With PBEsol+DMFT, we obtain for a (110)-oriented film of AlCoVTi (approximately 8 Å thick, with Mg on the outermost Al sites) a largest lasting moment of a d shell in the paramagnet of 1.531 μB and a largest instantaneous moment of a d shell of 2.422 μB.

With PBEsol+DMFT, we obtain for Pt2Pd2Ni5 in C2/m a largest lasting moment of a d shell in the paramagnet of 0.426 μB, a largest instantaneous moment of a d shell of 1.057 μB and a mass enhancement of the quasiparticles of 2.016.

Calculations on a neutral Nb vacancy (site 2 of 4) in Nb2CN in P3m1 (32-atom cell) with PBEsol+DMFT yield a largest lasting moment of a d shell in the paramagnet of 0.104 μB and a largest instantaneous moment of a d shell of 1.651 μB.

With PBEsol+DMFT, we obtain for SnGe3RuP4 in P1 a largest lasting moment of a d shell in the paramagnet of 0.000 μB and a largest instantaneous moment of a d shell of 1.358 μB.

With PBEsol+DMFT, we obtain for Ni2LaPN in Cmcm a largest lasting moment of a d shell in the paramagnet of 0.109 μB, a largest instantaneous moment of a d shell of 1.061 μB and a mass enhancement of the quasiparticles of 1.371.

Calculations on PdCs2Se2 in Immm with PBEsol+DMFT yield a largest lasting moment of a d shell in the paramagnet of 0.000 μB and a largest instantaneous moment of a d shell of 0.770 μB.

With PBEsol+DMFT, we obtain for substitutional vanadium on the Ti site (next to 8 Al and 4 Ti) in Al2InTi3 in P4/mmm (1/12 substitution) a largest lasting moment of a d shell in the paramagnet of 0.534 μB and a largest instantaneous moment of a d shell of 1.979 μB.

With PBEsol+DMFT, we obtain for Ge substituting for Sn (12-fold site) in Mn3Sn2Se2 in R-3m (1 in 8) a largest lasting moment of a d shell in the paramagnet of 2.297 μB and a largest instantaneous moment of a d shell of 2.809 μB.

Calculations on Nb11Hf(010) in Cmmm (d_slab = 7.0 Å) with PBEsol+DMFT yield a largest lasting moment of a d shell in the paramagnet of 0.185 μB, a largest instantaneous moment of a d shell of 1.803 μB and a mass enhancement of the quasiparticles of 1.142.

Calculations on RuKTeO6 in P312 with PBEsol+DMFT (remark: not the ground state) yield a largest lasting moment of a d shell in the paramagnet of 2.366 μB and a largest instantaneous moment of a d shell of 2.685 μB.

Calculations on TbRu2P2 in I4/mmm with PBEsol+DMFT yield a largest lasting moment of a d shell in the paramagnet of 0.055 μB, a largest instantaneous moment of a d shell of 1.439 μB and a mass enhancement of the quasiparticles of 1.073.

Calculations on a neutral vacancy on the Zn sublattice (V_Zn) in ZnCr2C in P63/mmc (32-atom supercell) with PBEsol+DMFT yield a largest lasting moment of a d shell in the paramagnet of 0.720 μB and a largest instantaneous moment of a d shell of 2.120 μB.